DFT results

1T-HfS2, Bi(Hf) by r2SCAN+rVV10 => nearest-neighbour Bi–S distance, charge state -1 2.71 Å, Δr(Bi) from the lattice site, q = -1 0.02 Å